## transition state of the gas-phase reaction MoO2Br2 + Si(OH)2(OSiH3)2 → MoO2(OSi(OH)(OSiH3)2)Br + HBr, singlet path; second reactant: a molecular model of a geminal silanol; surface modeled: silica
ωB97X-D3(BJ) results
remark: another of the model's groups binds in the highest saddle, which may lie too low
H-Br distance (forming bond): 1.55 Å
H-Br Mayer bond order (forming bond): 0.70

## reactant complex of the gas-phase reaction MoO2Br2 + Si(NH2)(OSiH3)3 → MoO2(NHSi(OSiH3)3)Br + HBr, singlet; second reactant: a molecular model of an amino group on oxide; surface modeled: silicon oxynitride
ωB97X-D3(BJ) results
H-Br distance (bond that the reaction forms): 2.77 Å
H-Br Mayer bond order (bond that the reaction forms): 0.00

## reactant complex (RC) of the protolysis NbBr5(g) + HCOOH(g) → Nb(HCOO)Br4(g) + HBr(g), S = 0
ωB97X-D3(BJ) results
H-Br distance (bond that the reaction forms): 2.25 Å
H-Br Mayer bond order (bond that the reaction forms): 0.12

## NbBr5 + SiH4 → Nb(SiH3)Br4 + HBr silylation transition state in the gas phase, on the singlet potential energy surface
ωB97X-D3(BJ) results
H-Br distance (forming bond): 1.49 Å
H-Br Mayer bond order (forming bond): 0.71

## transition state for the gas-phase protolysis reaction SiBr4 + N2H4 → SiBr3NHNH2 + HBr, on the singlet potential energy surface
ωB97X-D3(BJ) results
H-Br distance (forming bond): 2.01 Å
H-Br Mayer bond order (forming bond): 0.30

## the reactant complex of the gas-phase protolysis TaBr5 + N2H4 → Ta(NH2NH)Br4 + HBr, singlet
ωB97X-D3(BJ) results
H-Br distance (bond that the reaction forms): 2.68 Å
H-Br Mayer bond order (bond that the reaction forms): 0.02

## proton-transfer transition state of the gas-phase ligand exchange TiBr4 + (CH3)2NNH2 → Ti(CH3N(CH3)NH)Br3 + HBr, on the singlet potential energy surface
ωB97X-D3(BJ) results
H-Br distance (forming bond): 1.83 Å
H-Br Mayer bond order (forming bond): 0.52

## SiBr4 + SiH4 → SiH3SiBr3 + HBr silylation transition state in the gas phase, on the singlet potential energy surface
ωB97X-D3(BJ) results
H-Br distance (forming bond): 1.86 Å
H-Br Mayer bond order (forming bond): 0.27

## the reactant complex of the gas-phase reaction MoO2Br2 + Si(OH)(NH2)3 → MoO2(OSi(NH2)3)Br + HBr, singlet; second reactant: a molecular model of a silanol on nitride; surface modeled: silicon nitride
ωB97X-D3(BJ) results
H-Br distance (bond that the reaction forms): 3.09 Å
H-Br Mayer bond order (bond that the reaction forms): 0.00

## the transition state of the gas-phase silylation TaBr5 + SiH2Cl2 → Ta(SiHCl2)Br4 + HBr, singlet path
ωB97X-D3(BJ) results
H-Br distance (forming bond): 1.52 Å
H-Br Mayer bond order (forming bond): 0.67

## the transition state of the gas-phase protolysis SiBr4 + HCl → SiBr3Cl + HBr, singlet path
ωB97X-D3(BJ) results
H-Br distance (forming bond): 1.86 Å
H-Br Mayer bond order (forming bond): 0.30